Simulation summary

compound; space group; case; theory; remark; result; experiment
rhombohedral W3Ta2Ge; R-3m; -; DFT-PBEsol; -; E_form 0.0 eV atom⁻¹; -
monoclinic Rb4SiCN4; C2/m; in the K4SiCN4 lattice; DFT-PBEsol; -; low-frequency dielectric constant 7; -
monoclinic Zn2BeHgS2Se2; P2; applied [001]–[010] shear of +1.5%; DFT-r2SCAN; without LO-TO splitting; top zone-centre optical mode 461 cm⁻¹; -
KCl2F; P4/mmm; -; DFT-HSE06; -; calculated smallest direct gap 3.853 eV; -
rhombohedral In7PAs6; R3m; at a pressure of 8 GPa; DFT-PBEsol; -; cell volume per atom 25 Å3/atom; -
HfNbInAl; P4mm; -; DFT-r2SCAN; -; "calculated density 9.043 g/cm^3; average nearest-neighbor distance ⟨dNN⟩ 2.894 Å; unit-cell edge length a 2.985 Å; cell parameter along the c axis 8.513 Å; average Nb-site bond length (12 nearest neighbors) 2.969 Å"; -
cubic ZnS; -; -; PET-OMAD-S (machine-learned potential); -; "mean κ_lat (T = 300 K) 43.66 W m⁻¹ K⁻¹; direction-averaged lattice contribution to the thermal conductivity at room temperature with every element isotopically pure 51.12 W m⁻¹ K⁻¹"; thermal conductivity = 27 W/(m K) (cubic, single crystal, undoped)
orthorhombic Ge5Si2C; Cmm2; at a pressure of 8 GPa; AM05; -; cell volume per atom 18 Å3/atom; -
tetragonal Ga3CdBa; I-4m2; -; TM; -; E_form -0.4 eV atom⁻¹; -
monoclinic Na3Fr2Cl5; C2/m; -; DFT-PBEsol; -; "VRH shear modulus G 8.75 GPa; VRH-averaged elastic modulus E 22.73 GPa; highest Γ-point phonon frequency of the simulation cell 196.2 cm⁻¹; Poisson's ratio from the Hill-averaged bulk and shear moduli 0.299; speed of sound (longitudinal, polycrystalline) 2.837 km s⁻¹; shear sound speed (polycrystalline) 1.519 km s⁻¹"; -
Li2MgHfSe4; P2/m; -; DFT-PBEsol; -; E_form -1.3 eV atom⁻¹; -
tetragonal Ni2IrCo5Si4; I-42m; -; RPA@r2SCAN; -; alloy formation enthalpy from the P-4m2 parent compounds Ir3NiSi2 and Co3NiSi2 1.407 meV per atom; -
tetragonal Cu2Ti3; I4/mmm; at a pressure of 8 GPa; HSE03; -; density of states N(E) averaged over approximately EF ± 0.2 eV 0.809 states/eV per atom; -
tetragonal ZnRhTi; P4mm; -; SOGGA; -; E_form -0.5 eV atom⁻¹; -
monoclinic Sn3ScC3N; Pm; in the GaSn3C3N lattice; DFT-r2SCAN; without LO-TO splitting; top zone-centre optical mode 706 cm⁻¹; -
tetragonal Al3NAs2; I-4m2; at a pressure of 8 GPa; DFT-PBEsol; without LO-TO splitting; top zone-centre optical mode 559 cm⁻¹; -
Ba2LuTaO6; Fm-3m; -; DFT-HSE06; -; "calculated density 8.188 g/cm^3; average nearest-neighbor distance ⟨dNN⟩ 2.206 Å; average Lu-site bond length (6 nearest neighbors) 2.202 Å"; -
CsSnBr3; I4/mcm; -; DFT (LDA); -; cell volume per atom 36 Å3/atom; -
monoclinic Lu2YF3Br6; C2/m; uniaxially strained by -0.5% along [001]; HSE06+D3(BJ); -; "calculated smallest direct gap 4.994 eV; energy difference ΔE with respect to the unstrained lattice 0.079 meV per atom; uniaxial tensile stress (negative in compression) -0.186 GPa"; -
α-V2O5; -; -; PBEsol+DMFT; -; "largest local d moment surviving at long times in the paramagnet 0.000 μB; maximum short-time (τ = 0) d-shell moment 1.462 μB"; -
trigonal TiHf3P4; P3m1; at a pressure of 7.5 GPa; DFT-r2SCAN; -; cell volume per atom 17 Å3/atom; -
triclinic MgCa3As2N6; P1; -; DFT-HSE06; -; calculated band gap 3.8 eV; -
ZrNbF6; Fm-3m; on the lattice of TiNbF6; TPSS; doubtful: a missing or small moment may come from starting with too little spin, or none; density of states N(E) averaged over approximately EF ± 0.2 eV 0.939 states/eV per atom; -
alpha-SnS; Pnma; under biaxial strain of -3% in the (001) plane; DFT-HSE06; -; "maximum first-shell bond length around tin 2.647 Å; ε⊥ (normal to the (001) plane) 4.807 %"; -
tetragonal Al3P2N; P-4m2; -; DFT-PBEsol; -; "stiffness matrix element C33 155.9 GPa; stiffness matrix element C44 64.05 GPa; Poisson's ratio from the Hill-averaged bulk and shear moduli 0.278; empirical Vickers hardness estimate 8.878 GPa; speed of sound (longitudinal, polycrystalline) 8.494 km s⁻¹; shear sound speed (polycrystalline) 4.710 km s⁻¹"; -
AgAl3As2Te2; P-4m2; +0.8% biaxial strain in the (100) plane; DFT-HSE06; -; calculated smallest direct gap 1.637 eV; -
MgSiSb2; Pna21; -; DFT-r2SCAN; -; "lowest optical phonon frequency at Γ (imaginary shown as negative) 43.41 cm⁻¹; average ε∞ 10.66; static refractive index n(0) averaged over directions 3.265"; -
monoclinic H2SO4; C2/c; at a pressure of 6 GPa; rVV10; -; lowest optical phonon frequency at Γ (imaginary shown as negative) 41.25 cm⁻¹; -
trigonal Ge3P4; P31c; -; N12; -; E_form 0.1 eV atom⁻¹; -
Cd3ZnO4; Cmmm; -; DFT (LDA); -; cell volume per atom 12 Å3/atom; -
tetragonal Pt3Sc2Ca; P4/mmm; -; DFT-r2SCAN; -; product of resistivity and electron mean free path along the c direction 10.26 10⁻¹⁶ Ω m²; -
Ca3SnF2; Cmcm; +1.6% biaxial strain in the (001) plane; WC; -; cell volume per atom 23 Å3/atom; -